Crystal  Space group  Case  Functional  Result
ZrMn3N  No. 123  -  r2SCAN+rVV10  volume 13.6 Å³ per atom
BeSiO3  No. 57  -  r2SCAN0  net magnetic moment 0.00 μB per atom
CsCuCl3  Pbcn  -  DFT-PBE  formation energy -1.17 eV per atom
CaVF5  No. 15  element: V  r2SCAN+U+V (U and V by linear response)  band gap by r2SCAN+U+V 5.58 eV
NaYTc2O6  No. 11  -  DFT-r2SCAN  volume 11.4 Å³ per atom
orthorhombic perovskite SmFeO3  -  -  r2SCAN linear response  magnon bandwidth by linear response 98 meV; Curie-Weiss temperature by linear response -790 K; magnon speed by linear response 34.0 km/s
Li2Mg(CO3)2  P-3  -  PBE0  net magnetic moment 0.00 μB per atom
ThOCl2  No. 194  -  DFT-HSE06  calculated least direct gap 5.05 eV